{"formula": "AgF6FeK", "sg": "C2, monoclinic", "case": "neutral F-site vacancy (site 3 of 3), 27-atom cell", "xc": "r2SCAN+rVV10", "remark": "doubtful: the cells may be in different spin or electronic states, so their differences needn't come from the stated change", "net spin moment of the cell [μB]": 15}
{"formula": "CsMgAgSe2", "sg": "C2/m", "case": "neutral Ag vacancy, 30-atom cell", "xc": "BLYP", "net spin moment of the cell [μB]": 1, "largest spin moment on one atom [μB]": 0.427}
{"formula": "Cu2NiPt", "sg": "I4/mmm, tetragonal", "case": "neutral Ni-on-Cu antisite defect, 32-atom cell", "xc": "HSE06", "remark": "doubtful", "net spin moment of the cell [μB]": 9.206}
{"formula": "Cs2ZrBr5I", "sg": "I4mm", "case": "neutral Li interstitial, 36-atom cell", "xc": "r²SCAN", "net spin moment of the cell [μB]": 1, "largest spin moment on one atom [μB]": 0.257}